Calculated properties

| crystal | symmetry | method | result |
|---|---|---|---|
| orthorhombic Sc2Ga3N5 | #44 | GGA-PBEsol | formation energy per atom -1.0 eV per atom |
| monoclinic Nb4AsP3 | #5 | GGA-PBEsol | formation energy per atom -1.0 eV per atom |
| Na2LiWO3F3 | R3 | GW (G0W0 from PBE) | calculated electronic band gap 7.6 eV |
| Al2Ga3N4P | Imm2 | PET-OMat-S (machine-learned potential) | formation energy per atom -0.7 eV per atom |